We ran HSE06 on an O vacancy with added F near the interface of amorphous HfO2 on amorphous In2O3 (5.4 Å into the amorphous HfO2 from interface 1) (remark: one site in one model) and found that its total spin magnetisation in charge state +1 is 0.00 Bohr magnetons, its shortest bond length of the F atom, to Hf, charge state +1 is 2.112 angstrom and its net atomic charge on the F atom from IAO population analysis, charge state +1 is -0.48 e. We ran HSE06 ΔSCF on an O atom (bonded to 2 Si at 1.63 to 1.66 Å with an angle of 141°; 2.9 Å from the defect's centre; 0.7 Å into the Si from the interface) at interstitial H (charge 0; spin moment 1 μB; 0.1 Å into the Si from the interface) in a stack of SiO2/Si(001) stack (structure 2) (remark: atoms' shifts narrowly missed their lab check; one small model of the interface; the mean of any spin-split line; includes this model's interface dipole) and found that its ΔE_B(O 1s) referenced to the average line position inside the a-SiO2 layer without the defect is -1.26 eV. We ran r2SCAN ΔSCF on r2SCAN+rVV10 geometries on a surface Ir atom (bonded to H and 9 Ir, and to Al of the adsorbate; 0.1 Å above the adsorbate-free surface's top heavy atom; one of 3 alike) beside reacted AlH3(NMe3) (split into C3H9AlN (on Ir) and 3 × H (on Ir)) on clean (111) surface of iridium (coverage 0.98 per nm²) (remark: its lab check passed, but had no case like this; other products may be lower) and found that its E_B(Ir 4f7/2) (E_F = 0, calibrated to one experimental line) is 60.72 eV, its E_B(Ir 4f7/2) − E_B(substrate Ir 4f7/2) is -0.09 eV, its initial-state contribution to the substrate-referenced iridium 4f7/2 binding-energy shift is -0.32 eV and its Ir 4f7/2 XPS shift due to final-state effects, measured from the substrate's own peak is 0.23 eV. We ran transition-state theory on HSE06-D3(BJ)//r2SCAN+rVV10 on the reaction O-H* + O-Co(C5H5)* → (O)2Co* + CpH (later ligand exchange; following O-H* + CoCp2 → O-Co(C5H5)* + CpH; the grafted Co is bonded to one O and one OH of the surface) on amorphous SiO2 with 4.1 OH/nm² (1.45 nm² cell) (remark: r2SCAN+rVV10 missed its lab check on barriers; a spin crossing wasn't calculated; one patch of a glass that a learned potential made; the products lie above the transition state) and found that its log10 of k in 1/s for the activated step at a temperature of 100 °C is 4.6, its log10 of k in 1/s for the activated step at a temperature of 200 °C is 6.4, its log10 of k in 1/s for the activated step at a temperature of 300 °C is 7.6 and its log10 of k in 1/s for the activated step at a temperature of 400 °C is 8.4.